| crystal | space group | functional | result |
|---|---|---|---|
| Mg2Ag2Sn | P4/mbm, tetragonal | r2SCAN meta-GGA | first-neighbor distance r(Mg–Ag) 2.79 Å; first-neighbor distance r(Ag–Sn) 3.06 Å |
| V2MnRh | P4/mmm, tetragonal | r2SCAN meta-GGA | first-neighbor distance r(V–Mn) 2.56 Å; first-neighbor distance r(V–Rh) 2.64 Å |
| Pd3Au4Zn2 | Immm, orthorhombic | r2SCAN meta-GGA | first-neighbor distance r(Au–Zn) 2.52 Å; first-neighbor distance r(Pd–Zn) 2.63 Å; dNN(Pd–Pd) 2.83 Å |
| Bi6O8S | R-3, rhombohedral | r2SCAN meta-GGA | first-neighbor distance r(Bi–O) 2.10 Å; first-neighbor distance r(Bi–S) 3.04 Å |